Within SevenNet-l3i5 (machine-learned potential), InBiSb2O6 (space group No. 7) is found to have a formation energy per atom of -1.31 eV/atom.